Calculated properties

Within r²SCAN, Ag₃AuO₂ (space group R3̄m) is found to have a formation energy from the elements of -0.14 eV per atom.
BaPd₂S₄ (space group P2₁/m) was studied in HSE, where its computed E_g (direct) equals 2.08 eV, its density equals 5.04 g/cm3 and its energy above the convex hull of competing phases equals -16 meV/atom.
Within anisotropic Eliashberg theory in PBEsol, AlSY₂ (space group Cmcm) is found to have a T_c (aniso. Eliashberg) of 0.5 K.
CsGdBeTe3 (space group Cmcm) was studied in r²SCAN, where its atomic volume equals 36.3 Å³ per atom.